- Cd$_{2}$SnO$_{4}$ (cadmium orthostannate) (Pbam), (010) slab, 5.1 Å film: optB88-vdW E$_{vac}$ − E$_{VBM}$ 5.93 eV